r2SCAN meta-GGA run on InAlBP3 (Imm2), (010) surface, 7.4 Å film finished: ionisation energy = 4.88 eV
DFT-LDA run on Cd4ZnTe5(100) (I-4, No. 82), 5.1 Å film finished: ionisation energy = 5.37 eV